Computed values

formula; space group; method; result
Ra7Ba25O32; R-3m, No. 166; r2SCAN; ΔHf -2.71 eV atom⁻¹
MoC; I4_1md, No. 109; r2SCAN; "rigidity modulus 258 GPa; elastic modulus (E) 627 GPa"